Simulation summary

When MgZr3 (space group I4/mmm) (+1.5% biaxial strain in the (001) plane) is calculated with r²SCAN (remark: doubtful), the mean carrier speed at the Fermi energy is 2.333 10⁵ m/s. We ran TM on AuB (space group P4/nmm) (same cell size and shape as IrB) (remark: doubtful) and found that its mean carrier speed at the Fermi energy is 6.127 10⁵ m/s. We ran r²SCAN on Ta3Si (space group I4/mmm) (remark: doubtful) and found that its mean carrier speed at the Fermi energy is 3.345 10⁵ m/s. When Nb2MoZn (space group P4/mmm) is calculated with AM05 (remark: doubtful), the mean carrier speed at the Fermi energy is 4.015 10⁵ m/s. We ran LDA (VWN) on CaAuB (space group P-6m2) (same cell size and shape as CaIrB) (remark: doubtful) and found that its mean carrier speed at the Fermi energy is 5.636 10⁵ m/s. We ran MS-B86bl on 4H-Cu (remark: doubtful) and found that its mean carrier speed at the Fermi energy is 9.762 10⁵ m/s. We ran mBEEF on LiAu2Sn (space group Fm-3m) (remark: doubtful) and found that its mean carrier speed at the Fermi energy is 11.45 10⁵ m/s. We ran HSE06 on TaSb2 (space group I4/mmm) (remark: doubtful) and found that its mean carrier speed at the Fermi energy is 8.527 10⁵ m/s. We ran LDA on In3Sn (space group I4/mmm) and found that its mean carrier speed at the Fermi energy is 12.39 10⁵ m/s. When La2YGa (space group P4/mmm) (on the lattice of La2YSn) is calculated with HSE12+SOC, the mean carrier speed at the Fermi energy is 3.856 10⁵ m/s. We ran LDA on AgAl3 (space group Pmmm) (remark: doubtful) and found that its mean carrier speed at the Fermi energy is 11.39 10⁵ m/s. When Ru2RhPt (space group P2/m) is calculated with r²SCAN+rVV10, the mean carrier speed at the Fermi energy is 4.678 10⁵ m/s, the intraband plasma frequency ωp (isotropic average) is 8.399 eV and the ρ0λ averaged over transport directions is 4.203 10⁻¹⁶ Ω m².